{"formula": "SrSiS3", "sg": "Cmce", "case": "gap: G0W0", "xc": "the Bethe-Salpeter equation (on r2SCAN's bands, from G0W0's gap)", "calculated first bright exciton energy (based on the G0W0 gap) [eV]": 4.99}
{"formula": "Rb(AsF3)(BF4)", "sg": "R3", "case": "gap: G0W0", "xc": "the Bethe-Salpeter equation (on r2SCAN's bands, from G0W0's gap)", "calculated first bright exciton energy (based on the G0W0 gap) [eV]": 8.16}
{"formula": "Ga2BAs2O8(AsO4)", "sg": "I-4", "case": "gap: G0W0", "xc": "the Bethe-Salpeter equation (on r2SCAN's bands, from G0W0's gap)", "calculated first bright exciton energy (based on the G0W0 gap) [eV]": 6.26}
{"formula": "monoclinic Sr2CdWO6", "case": "gap: G0W0", "xc": "the Bethe-Salpeter equation (on r2SCAN's bands, from G0W0's gap)", "calculated first bright exciton energy (based on the G0W0 gap) [eV]": 4.46}
{"formula": "monoclinic sodium titanium oxide (Na2TiO3)", "sg": "P2_1/c", "case": "gap: G0W0", "xc": "the Bethe-Salpeter equation (on r2SCAN's bands, from G0W0's gap)", "calculated first bright exciton energy (based on the G0W0 gap) [eV]": 4.46}
{"formula": "Li2GeSiO5", "sg": "Cm", "case": "gap: G0W0", "xc": "the Bethe-Salpeter equation (on r2SCAN's bands, from G0W0's gap)", "calculated first bright exciton energy (based on the G0W0 gap) [eV]": 5.91}
{"formula": "strontium fluorapatite (Sr5(PO4)3F)", "case": "gap: G0W0", "xc": "the Bethe-Salpeter equation (on r2SCAN's bands, from G0W0's gap)", "calculated first bright exciton energy (based on the G0W0 gap) [eV]": 8.07}
{"formula": "olivine-type sodium tetrafluoroberyllate", "case": "gap: G0W0", "xc": "the Bethe-Salpeter equation (on r2SCAN's bands, from G0W0's gap)", "calculated first bright exciton energy (based on the G0W0 gap) [eV]": 10.61}
{"formula": "hexagonal Li2O2", "sg": "P63/mmc", "case": "gap: G0W0", "xc": "the Bethe-Salpeter equation (on r2SCAN's bands, from G0W0's gap)", "calculated first bright exciton energy (based on the G0W0 gap) [eV]": 4.05}
{"formula": "CdTi(BO3)2", "sg": "R-3", "case": "gap: G0W0", "xc": "the Bethe-Salpeter equation (on r2SCAN's bands, from G0W0's gap)", "calculated first bright exciton energy (based on the G0W0 gap) [eV]": 4.32}
{"formula": "orthorhombic sodium scandium oxide (NaScO2)", "sg": "Fddd", "case": "gap: G0W0", "xc": "the Bethe-Salpeter equation (on r2SCAN's bands, from G0W0's gap)", "calculated first bright exciton energy (based on the G0W0 gap) [eV]": 6.00}
{"formula": "hexagonal RbGe3NbO9", "sg": "P-6c2", "case": "gap: G0W0", "xc": "the Bethe-Salpeter equation (on r2SCAN's bands, from G0W0's gap)", "calculated first bright exciton energy (based on the G0W0 gap) [eV]": 4.54}